Calculated properties

Crystal  Space group  System  Theory  Remark  Result
LaYTi2O6  Pm  -  WC  -  average DOS within approximately ±0.2 eV of the Fermi level 0.291 states/eV per atom; spin polarization near E_F 93.61 %; largest local spin magnetic moment μ_spin 0.476 Bohr magnetons
MnV  Pm-3m  -  DFT (PBEsol)  without LO-TO splitting  top zone-centre optical mode 258 cm⁻¹
ordered PbS0.5Se0.5  P4/mmm  +2% uniaxial strain along [001]  WC  -  total energy per atom referenced to zero strain 4.465 meV atom⁻¹; axial stress under uniaxial loading (tensile positive) 2.513 GPa
ordered Mg0.5Cd0.5S  R3m  -  vdW-DF-C09  -  average volume per atom 23.9 Å³/atom